* Hf6AlGaN in No. 156: DFT-HSE06 DOS near E_F (about ±0.2 eV) 0.600 states/eV per atom
* W3Mo2Ru3 in No. 6: DFT-r2SCAN shortest W–neighbor distance in the first coordination shell 2.599 Å, d_max from W to its first coordination shell 3.411 Å
* CeCuPb in P63/mmc: PBEsol+SOC DOS near E_F (about ±0.2 eV) 2.826 states/eV per atom, highest spin magnetic moment among all atomic sites 0.729 μ_B, maximum absolute m_orb over all atomic sites 0.581 μ_B
* BaPbAsCl in No. 25: DFT-r2SCAN DOS near E_F (about ±0.2 eV) 0.196 states/eV per atom